DFT results

According to PBEsol, monoclinic Fr2KIBr2 in C2/m, monoclinic has a transverse wave speed c_T in a polycrystalline solid of 1.085 km s⁻¹ and a θ_D^el of 99.91 K. According to MACE-MPA-0 (machine-learned potential), monoclinic Ag4Ge2Te5S in Cm, monoclinic has a transverse wave speed c_T in a polycrystalline solid of 1.333 km s⁻¹ and a θ_D^el of 142.9 K. At the PET-OMat-S (machine-learned potential) level, Ti4Co2Al5Ga in I4/mmm shows a transverse wave speed c_T in a polycrystalline solid of 4.048 km s⁻¹ and a θ_D^el of 546.6 K. According to PET-OMAD-S (machine-learned potential), Si2Se3S in C2 has a transverse wave speed c_T in a polycrystalline solid of 1.914 km s⁻¹ and a θ_D^el of 217.7 K. At the MACE-MPA-0 (machine-learned potential) level, Nb4V3WAl4 in P2/m shows a transverse wave speed c_T in a polycrystalline solid of 3.183 km s⁻¹ and a θ_D^el of 418.5 K. According to PBEsol, monoclinic Mg2Sb2O7 in C2/m, monoclinic has a transverse wave speed c_T in a polycrystalline solid of 2.883 km s⁻¹ and a θ_D^el of 401.3 K. According to Hartree-Fock, triclinic MgCdSi2SbAs3 in P1, triclinic has a transverse wave speed c_T in a polycrystalline solid of 3.087 km s⁻¹ and a θ_D^el of 342.6 K. At the PBEsol level, monoclinic Sr2ZrPbO6 in P21/c, monoclinic shows a transverse wave speed c_T in a polycrystalline solid of 3.228 km s⁻¹ and a θ_D^el of 443.6 K. According to Stillinger-Weber (force field), Zn4Te3Se in Cm has a transverse wave speed c_T in a polycrystalline solid of 1.549 km s⁻¹ and a θ_D^el of 159.3 K. According to PBEsol, SrPbZnO2ICl in Cm has a transverse wave speed c_T in a polycrystalline solid of 1.653 km s⁻¹ and a θ_D^el of 193.4 K. According to PBEsol, Ru2Ge in Immm has a transverse wave speed c_T in a polycrystalline solid of 2.303 km s⁻¹ and a θ_D^el of 320.6 K. According to PBEsol, monoclinic Mg2BN2Cl in C2/c, monoclinic has a transverse wave speed c_T in a polycrystalline solid of 3.275 km s⁻¹ and a θ_D^el of 445.5 K.